SiC (P63mc), γ-line for a rigid shift of 1/3[2-1-10] on the (0001) plane, 4H polytype, shuffle set | LDA on r2SCAN geometries (remark: not checked against measurements) | γ_usf, relaxed parallel as well as perpendicular to the slip plane 3722 mJ/m²
ferroelectric orthorhombic HfO2, v_O-C_O complex, lowest-energy state along the hop path | r2SCAN (remark: a rival form or path lies close; not checked against measurements) | V_rel (q = 0) 4.3 Å^3
gas-phase dissociative electron attachment e⁻ + Mo(CO)(CNMe) → Mo(CO)⁻ + CNMe, CNMe: methyl isocyanide | CCSD(T)//ωB97X-D3(BJ) (remark: not checked against measurements; some of this molecule's thresholds have a large triples correction; a ground state's spin is unsure) | minimum energy thermochemically required for the reaction at 0 K 0.76 eV
thin Al2O3 layer, melted and quenched, on top of an fcc-Ir(110) surface, surface cell of 125 Å², layer of 52 atoms/nm², ensemble average over 2 samples | PBEsol + SOC + Boltzmann transport (remark: the same calculation in r2SCAN missed its lab check; a learned potential made the layer) | degree of diffuse electron scattering, 1 - p (0 when purely specular) 0.679 | excess resistivity × film thickness per surface, thick-film limit, mean over current directions 4.99 μΩ cm nm | thickness-normalized surface resistivity contribution, Δρ·t per surface, thick film, [1-10] current direction 3.97 μΩ cm nm | thickness-normalized surface resistivity contribution, Δρ·t per surface, thick film, [001] current direction 6.02 μΩ cm nm
ordered Hf0.5Zr0.5O2 (Cmmm), La_Zr | HSE06 | nearest-neighbour La–O distance, charge state +1 2.22 Å | off-centre displacement of the La atom at charge +1 0.58 Å | nearest-neighbour La–O distance, charge state -1 2.30 Å | off-centre displacement of the La atom at charge -1 0.15 Å
bismuth-doped silicon (Fd-3m) with a substitutional dopant concentration of 9.2×10²⁰ cm⁻³ (1.85 at.%), without spin-orbit coupling, periodic arrangement of neutral dopant atoms, undoped bulk r2SCAN cell dimensions | r2SCAN (remark: the same calculation in HSE06 missed its lab check) | theoretical doped-minus-undoped band gap difference using the host-like band edges -0.060 eV
electron-impact dissociative attachment of NbCl2 gas forming NbCl and Cl⁻ | PBE0-D3(BJ)//ωB97X-D3(BJ) (remark: not checked against measurements) | minimum energy thermochemically required for the reaction at 0 K 1.43 eV
low-density a-InGaZnO4 model with ρ = 5.24 g·cm⁻³, Zn atom (neighbours O at 1.84, 1.86, 2.07 and 2.13 Å; nearest metal Zn at 3.13 Å; 2.41 Å from the defect) at interstitial H (charge +1; as a hydroxyl; nearest metals Zn at 2.4 Å, Zn at 2.5 Å, In at 2.7 Å, Ga at 3.5 Å and In at 3.6 Å) | r2SCAN (remark: such values missed their lab check; a learned potential made the glass) | C_Q (e²qQ/h) of ⁶⁷Zn -33.9 MHz | η_Q 0.44
the aqueous equilibrium [Ga(H2O)6]³⁺ + NCS⁻ ⇌ [Ga(NCS)(H2O)5]²⁺ + H2O, ligand, in any protonation state: thiocyanate | ωB97M-V/SMD//B3LYP-D4 with no outer waters (remark: this method missed its lab check; the method's mean absolute error on like measurements is 8.1 log units) | log10 K_assoc at T = 25 °C 9.0 | standard Gibbs free energy of reaction at 25 °C -51.3 kJ mol⁻¹
MoH2(ads) on Mo3Si(110) with Si termination | r2SCAN+rVV10//rev-vdW-DF2 (remark: the same calculation in rev-vdW-DF2 missed its lab check) | E_form (ref. Mo(s), H2(g)) 0.49 eV
gaseous Si(CH2Ph)(OMe)3, name: (benzyl)trimethoxysilane | ωB97M-V without VV10//ωB97X-D3(BJ) (remark: not checked against measurements) | orientationally averaged static electronic polarizability 22.5 Å^3
monoclinic ZrO2, Li_Zr, total spin moment of 1 μB in the -2 charge state and 0 μB in the -3 charge state | HSE06 (remark: one charge is never the lowest (negative U)) | (3-/2-) triple acceptor level above the valence band 1.32 eV | (3-/2-) triple acceptor level below the conduction band 3.97 eV